Calculated properties

amorphous SiO2 with 4.1 OH per nm², surface O atom (bonded to Si, and to C of the adsorbate; 2.1 Å below the adsorbate-free surface's top heavy atom) beside reacted butanal (inserted into a surface Si-O bond), coverage 0.69 per nm² by PBEsol ΔSCF on r²SCAN+rVV10 geometries (remark: its lab check passed, but had no case like this; one small patch, and a learned potential made the glass; the surface is metastable, as it has a lower form; other products may be lower) -> O 1s XPS binding energy referred to the vacuum level of the surface before adsorption and calibrated to a single measured peak 538.22 eV, ΔBE(O 1s) vs. the substrate peak 0.06 eV
amorphous Al2O3 surface with OH at an areal density of 7.2 nm⁻², surface O atom (bonded to 3 Al; accepting an H bond from O; 3.0 Å below the adsorbate-free surface's top heavy atom) beside intact adsorbed SiF4, 0.90 nm⁻² coverage by r²SCAN ΔSCF on r²SCAN+rVV10 geometries (remark: its lab check passed, but had no case like this; one small patch, and a learned potential made the glass; the surface is metastable, as it has a lower form; a bond of the surface opens) -> O 1s XPS binding energy referred to the vacuum level of the surface before adsorption and calibrated to a single measured peak 536.06 eV, ΔBE(O 1s) vs. the substrate peak 0.03 eV, initial-state O 1s chemical shift referenced to the substrate signal -0.15 eV, core-hole screening contribution to the O 1s BE shift relative to the substrate signal 0.18 eV